Simulation summary

A film with its surfaces parallel to the (0001) planes of InAl3 (thickness t ≈ 8 Å) was studied in PBE (remark: doubtful), where its electronic DOS in a window of about ±0.2 eV centered on the Fermi energy equals 0.536 states/eV per atom. The (010) facet of Ga3PAs2 (Imm2, #44) (film thickness 12.0 Å) was studied in PBE, where its mean nearest-neighbour distance equals 2.413 Å, its slab thickness between the outermost nuclei equals 10.50 Å and its shortest interatomic distance d_min equals 2.358 Å. The (100) facet of TeSe (C2, #5) (film thickness 16.5 Å) was studied in PBE, where its surface energy equals 0.35 J/m2. Within PBE, the (11-20) surface of ZrTiCS (R3m) (10.0 Å film) is found to have an electronic DOS in a window of about ±0.2 eV centered on the Fermi energy of 0.370 states/eV per atom. Within PBE, the (0001) facet of 4H-silver (film thickness 12.1 Å) is found to have a mean nearest-neighbour distance of 2.919 Å, a slab thickness between the outermost nuclei of 9.647 Å and a shortest interatomic distance d_min of 2.919 Å. Ga4ScAlN6 (Cm, #8) was studied in r²SCAN+D3(BJ), where its theoretical band gap Eg equals 2.90 eV. Within vdW-DF-cx, a neutral Si vacancy in WMoCSi (P3m1) (36-atom cell, from the pure elements) (remark: doubtful: it includes the strain energy of another functional's geometry) is found to have a formation energy of 1.81 eV. Within HSE06@PBE, a sheet of Mo2SSe3 (Pmn21) (2 layers) is found to have a theoretical lowest direct band-gap energy E_dir of 1.750 eV. MgZnO2 (P4/mmm) was studied in MACE-MPA-0 (machine-learned potential), where its shear modulus (VRH average) equals 87.17 GPa, its Hill Young's modulus EH equals 222.4 GPa, its energy of mixing ΔE_mix (reference states: ZnO and MgO, both in space group Fm-3m) equals -9.109 meV/atom, its νH equals 0.276, its polycrystalline longitudinal sound velocity equals 7.444 km/s and its speed of sound (shear waves, polycrystal) equals 4.142 km/s. The (10-10) facet of CsTaTe3 (P63/mmc, #194) (film thickness 13.8 Å) was studied in PBEsol, where its electron work function equals 3.75 eV. A sheet of BAs (Fmm2) (2 layers) was studied in HSE06 (remark: doubtful: the cell's symmetry or starting geometry may have kept it from a lower structure), where its ionization potential equals 5.05 eV. The (010) surface of Mn2CoNiP2 (P21/m) (6.8 Å film) was studied in PBEsol, where its electronic DOS in a window of about ±0.2 eV centered on the Fermi energy equals 0.730 states/eV per atom, its spin polarisation near the Fermi level equals -15.58 % and its largest single-site spin moment (m_max) equals 3.028 μB. Within PET-MAD-S 1.6 (machine-learned potential), Al4Sb3Bi (Pmm2, #25) is found to have a Debye temperature from elastic constants of 252.4 K. The (10-10) facet of IrCo (P63/mmc, #194) (film thickness 9.2 Å) was studied in PBE (remark: not the ground state), where its electronic DOS in a window of about ±0.2 eV centered on the Fermi energy equals 1.500 states/eV per atom, its spin polarisation near the Fermi level equals -22.30 % and its largest single-site spin moment (m_max) equals 1.761 μB. A neutral H interstitial in CaV2O6 (C2/m) (27-atom cell) was studied in PBE, where its theoretical width of the largest electronic gap close to EF equals 2.454 eV and its theoretical gap between the highest occupied and lowest unoccupied levels equals 0.278 eV. Within PBE0, a neutral vacancy on the indium sublattice in In4P3Sb (P-43m, #215) (simulation box of 32 atoms) (remark: doubtful) is found to have a theoretical width of the largest electronic gap close to EF of 0.938 eV and a theoretical gap between the highest occupied and lowest unoccupied levels of 0.938 eV. Experiment gives GaSe (phase not stated) an electron affinity of 3.35 eV. Within HSE06@PBE, a freestanding sheet of 3R-gallium selenide (1L nanosheet) is found to have an electron affinity χ of 3.36 eV. Within PBE, AgAl3 (C2/m, #12) is found to have an electronic DOS in a window of about ±0.2 eV centered on the Fermi energy of 0.320 states/eV per atom. The (001) facet of bcc iron (Im-3m, #229) (film thickness 8.5 Å) was studied in r2SCAN, where its magnetization M equals 2.81 μB per atom. Within PBEsol, a manganese atom occupying a tungsten lattice site in TiWN2 (P-6m2, #187) (substituted fraction x = 1/9) is found to have a lattice parameter a of 2.838 Å, a length of lattice vector c of 5.533 Å, an average bond length at the dopant site (6 nearest neighbors) of 2.174 Å and a ΔV/V (per-atom volumes) of -0.901 %. The (10-10) facet of zirconium nitride (ZrN) (P63/mmc, #194) (film thickness 8.2 Å) was studied in PBEsol, where its electronic DOS in a window of about ±0.2 eV centered on the Fermi energy equals 0.383 states/eV per atom. Within PBE+D3(BJ), Bi2Sb2STe5 (C2/m, #12) is found to have an average bond length from Te to its 3 closest atoms of 3.044 Å. Sn substituting for Zr in Zr2TaC2N (I4/mmm) (1 in 10) was studied in AM05, where its electronic DOS in a window of about ±0.4 eV centered on the Fermi energy equals 0.283 states/eV per atom. Within r2SCAN, a freestanding sheet of WMoS3Se (remark: doubtful) is found to have an electron affinity χ of 4.29 eV.